Calculated properties

Q: What does PBEsol on HSE06 geometries give for the Zr_Hf–O_i complex in monoclinic hafnium oxide (charge +1, spin 1/2, about C1 symmetry, nucleus: Zr with 8 O at 2.10 to 2.29 Å, part of the defect, 2.18 Å from the atom with the most spin) (remark: this charge is never the stable one; the isotropic part lacks core polarization)?
A: The ⁹¹Zr anisotropic hyperfine coupling constant b (A∥ = a + 2b) is -0.20 MHz.

Q: What does DD-r²SCAN give for C on Si's site next to Ti on Si's site in beta-Si3N4 (P63/m) (net spin 1 μB at charge -1 and 0 μB at charge -2, in a metastable form at charge -2) (remark: it has rearranged away from the named sites; a lower electronic state was found; one vibration describes it poorly; from an extrapolated curve; such barriers missed their lab check, and real ones can be far lower)?
A: The classical electron capture barrier at charge -1 from the configuration coordinate diagram is 0.01 eV.

Task: estimate the harmonic transition-state theory on RPBE//rev-vdW-DF2 result for the reaction MoCp2* → Mo(cyclo[CCHCHCHCH])(Cp)* + H* on Si-terminated tetragonal MoSi2(112) (remark: an adsorbate's ring lies on the surface, and has nearly left its metal; the barrier may be too low, as DFT didn't follow the whole path).
Answer: log10(k_rev/s⁻¹) at 300 °C, per site at unit coverages -6.8

Q: What does r²SCAN+rVV10 give for a bilayer of H-WSeTe (Se-W-Te from the bottom) with its upper layer shifted 5/12 of the cell's long diagonal from AbA AbA stacking (sites lettered from the bottom, anions in capitals, AbA BcB is at 1/3) (remark: not checked against measurements)?
A: The ΔE relative to AbA BcB stacking is 10.29 meV per unit cell, the interlayer spacing d (between the facing atomic planes) is 3.476 Å and the Δφ (electrostatic potential in vacuum, above minus below) is 1362.8 mV.

Task: estimate the DFT (r2SCAN) result for the Ge_N defect in tungsten mononitride (Pm-3m) (rich limits set by the pure elements or spontaneous vacancies, ignoring other compounds) (remark: not checked against measurements).
Answer: dissolution energy of Ge from bulk Ge (W-rich) 4.01 eV and dissolution energy of Ge from bulk Ge (N-rich) 4.97 eV

Q: What does DFT (r2SCAN) give for an O atom (bonded to 3 In; 2.27 Å from the defect) at interstitial H (charge -1; as H on metal; nearest metals Zn at 1.7 Å, In at 1.9 Å, In at 2.7 Å, In at 3.3 Å and Ga at 3.3 Å) in amorphous In-Ga-Zn-O (In:Ga:Zn = 5:1:3) (remark: such values missed their lab check; a learned potential made the glass; usually not the lowest form at this charge)?
A: The ¹⁷O quadrupole coupling C_Q (eQV_zz/h) is 5.58 MHz and the EFG asymmetry parameter η is 0.28.

Q: What does ωB97M-V//r²SCAN+rVV10 give for the reaction Zr* + 4 F* + 3 Zn(C2H5)2(g) → Zr vacancy + ZrF(C2H5)3(g) + 3 ZnF(C2H5)(g) at a top Zr atom (originally bonded to 6 F) on amorphous ZrF4 (1.39 nm² cell) (remark: r2SCAN+rVV10 missed its lab check on which materials etch; one site of one small amorphous model)?
A: The ΔE_rxn per atom removed (overall reaction) is 6.71 eV.

Q: What does binary-encounter-Bethe (BEB) theory on G0W0 levels//ωB97X-D3(BJ) give for gaseous Cr(CO)5(SMe2) (name: pentacarbonyl(dimethyl sulfide)chromium) (remark: not checked against measurements)?
A: The total electron ionization cross section at 8 eV is 0.170 Å², the total electron ionization cross section at 10 eV is 0.896 Å², the total electron ionization cross section at 12 eV is 1.81 Å², the total electron ionization cross section at 15 eV is 3.54 Å², the total electron ionization cross section at 20 eV is 9.19 Å² and the total electron ionization cross section at 30 eV is 18.4 Å².

Task: estimate the r²SCAN+rVV10 result for the reaction Si-C + CH3OH → Si-OCH3 + H-C of one molecule with one Si-C bond in hydrogenated amorphous SiC with 42 atomic percent hydrogen (simulated as Si40C44H60) (at one 1.91 Å bond picked for a low transition state, with the attacked Si bonded to 1 H and 3 C, and the leaving C to 1 H and 3 Si at angles of 101°, 103° and 131° to the bond, at the transition state) (remark: the glass is a bond-switching model).
Answer: q_Bader(attacked Si) 2.68 e, QTAIM charge of the leaving C atom -1.83 e, Bader effective charge of the O atom originating from the molecule -1.34 e and net atomic charge of the transferred H from Bader analysis 0.66 e

Task: estimate the TASK result for an O vacancy near the interface of SiO2 on Si0.75Ge0.25(001) strained to Si (0.4 Å into the amorphous SiO2 from interface 1) (remark: one site in one model; one charge is only metastable; the same calculation in HSE06 missed its lab check).
Answer: thermodynamic charge transition level ε(+2/+1) referenced to the Si0.75Ge0.25 valence band maximum -0.22 eV, thermodynamic charge transition level ε(+2/0) referenced to the Si0.75Ge0.25 valence band maximum -1.77 eV and thermodynamic charge transition level ε(+1/0) referenced to the Si0.75Ge0.25 valence band maximum -3.32 eV

Q: What does DFT-PBEsol give for the band of the N-H stretch of NH bonded to three Ta (12 modes per cell) on θ-TaN(0001), with a full layer of NH in the places of the next N (0.9 nm² cell) (remark: such values missed their lab check in r2SCAN+rVV10; an idealized termination)?
A: The intensity-weighted band center in the harmonic approximation is 3428 cm⁻¹.

Q: What does rev-vdW-DF2 give for HCHO(ads) → CH2(ads) + O(ads) on Mo(110) at a PhEt precoverage of 1.7 nm⁻² (1.75 nm² cell, PhEt: ethylbenzene) (remark: this method missed its lab check on clean surfaces' barriers; the search may have missed a lower arrangement of the layer; any barrier to entering the layer is left out)?
A: The apparent activation energy relative to the gas-phase reactant is -1.93 eV.

Q: What does RPBE ΔSCF on r²SCAN+rVV10 geometries give for an O atom (in C5H7CuO2; bonded to C and Cu; one of 2 alike) of the adsorbed product of the step Cu(acac)2 → Cu(acac)* + acac* on pristine Ir(111) (coverage 0.98 per nm²) (remark: its lab check passed, but had no case like this; the product may have lower forms)?
A: The O 1s binding energy (referenced to the Fermi level, calibrated to one measured line) is 530.96 eV.

Q: What does DFT-PBEsol give for perovskite BaTiO3 with 1 In for Ti and 1 F for O in 8 formula units (lowest arrangement found, stress-free, space group P1, pseudocubic axes a ≤ b ≤ c) (remark: not checked against measurements)?
A: The cell length a is 4.006 Å, the b-axis lattice constant is 4.030 Å, the unit-cell edge length c is 4.042 Å, the cell volume per formula unit is 65.26 Å^3, the average bond angle at anions shared by neighboring octahedra is 172.6 deg and the maximum lattice angle deviation from 90° is 0.1 deg.

Task: estimate the RPBE//rev-vdW-DF2 result for CH3CHCH2 adsorbed on Si-terminated PtSi(011) (axes b < a < c) precovered with 12.7 Pt per nm² (1.58 nm² cell) (remark: the same calculation in rev-vdW-DF2 missed its lab check on clean surfaces; the surface itself rearranges; the layer rearranges into a lower form than its reference; the layer has a lower arrangement that the search missed; the layer is metastable).
Answer: adsorption energy E_ads (negative = bound) -0.42 eV

Q: What does B3LYP-D4/C-PCM give for the first intermediate in the aqueous cleavage of the Ge-O bond of Ge(OH)3-OGe(OH)3 (a cluster model of GeO2) by acid hydrolysis with H3O⁺ (2 further explicit waters, etchant at 1 mol/L, associative path; at this point: adduct)?
A: The internuclear distance of the scissile Ge–O bond to the leaving group is 1.787 Å.

Q: What does DD-r²SCAN give for the Y_Zr–V_O complex in ordered Hf0.5Zr0.5O2 (Pc) (an ordered alloy, in its lowest form at each charge) (remark: the supercell may bias an open shell's anisotropy; not checked against measurements)?
A: The gradient of formation energy against tensile biaxial strain, (001) plane, charge +2, p-type limit (EF at VBM) is -52 meV/% and the ∂E_form/∂ε for [100] uniaxial loading with free lateral relaxation, tensile strain positive, charge +2, Fermi energy at the VBM is -11 meV/%.

Q: What does r²SCAN+rVV10 give for a capacitor at V = 0 (film: wurtzite ZnO (0001), both electrodes: TaC (111) with C termination) (8 cation planes thick, rock-salt TaC strained to fit the film, abrupt single-domain model) (remark: not checked against measurements; carriers spilled into the film in r2SCAN+rVV10, so barriers and fields reflect a pinned band edge, not the interface)?
A: The out-of-plane electric field Ez inside the film (negative if antiparallel to P) is 10.2 MV/cm.

Task: estimate the HISS result for interstitial H in amorphous In-Ga-Sn oxide (In:Ga:Sn = 4:1:1) (155-atom sample no. 6) (remark: a learned potential made the glass; not checked against measurements).
Answer: (+1/-1) transition level below the conduction band minimum (most stable site for each charge state, hydride only for charge -1) -1.07 eV and energy separation EC − ET for the +1/-1 transition between the lowest-energy sites of the two charge states -0.43 eV

Task: estimate the G0W0@ωB97X-D3(BJ)//ωB97X-D3(BJ) result for gaseous Si(CH2tBu)F3 (name: trifluoro(neopentyl)silane) (remark: not checked against measurements).
Answer: IE of occupied level 19, numbered from the top with degenerate levels merged 22.7 eV, IE of occupied level 20, numbered from the top with degenerate levels merged 26.3 eV, IE of occupied level 21, numbered from the top with degenerate levels merged 37.5 eV and IE of occupied level 22, numbered from the top with degenerate levels merged 38.3 eV

Task: estimate the r²SCAN with HSE06 band edges result for the K_i defect in tetragonal lead titanate (P4mm) (remark: a lower state may be missing).
Answer: most positive thermodynamically stable charge state 1 e and lowest stable net charge 0.00 e

Task: estimate the DD-PBE0 on r²SCAN geometries result for an additional rhodium atom in an amorphous Si-rich SiN:H matrix with 13 atomic percent hydrogen (mean over cells' lowest sites) (remark: not checked against measurements; the glass is a bond-switching model).
Answer: trap level Et − Ev (+/0) 1.66 eV and trap level Et − Ev (0/-) 1.80 eV

Task: estimate the hybrid DFT (HSE06) result for interstitial H near the HfO2/Ga-terminated GaAs(001) interface (2.5 Å into the GaAs from interface 2, the lower cation-terminated (001) face of GaAs against HfO2, bonded to 1 As at charge +1, bonded to 1 Ga at charge -1) (remark: one site in one model).
Answer: spin-only total magnetic moment of the supercell, charge state +1 0.00 μB, d(H–As), shortest bond of the H atom, q = +1 1.532 Å and atomic charge of H in the intrinsic atomic orbital basis, charge state +1 -0.04 e

Q: What does DFT-PBEsol give for the band of the torsion of OH bonded to Si (mixed with the bend of OH bonded to Zr; one mode per cell) at the reacting site before the step Zr-O-H* + Hf(NMe2)4 → Zr-O-Hf(NMe2)3* + HNMe2 (earlier: ZrCl4 binds at O-H and loses Cl as HCl, then H2O replaces the grafted group's Cl with OH, releasing HCl (three times)) on α-cristobalite SiO2(101) surface with 4.9 single silanol groups per nm² (1.6 nm² cell) (remark: such values missed their lab check in r2SCAN+rVV10)?
A: The harmonic frequency is 864 cm⁻¹.